Formula & System & Method & Remark & Core-level Cl 2p3/2 binding energy (from the vacuum level of the adsorbate-free surface, calibrated to one measured line) [eV] \\
\hline
fully H-terminated diamond(111), one H per top-layer C & Cl atom (in ClMoO2; bonded to Mo) of the adsorbed product of the step C-H* + MoO2Cl2 → C-MoO2Cl* + HCl, surface coverage 1.14 nm⁻² & HSE06 ΔSCF on r²SCAN+rVV10 geometries & its lab check passed, but had no case like this; the product may have lower forms; less sure, as electrons probably drifted into a level that the hole pulls down & 203.50 \\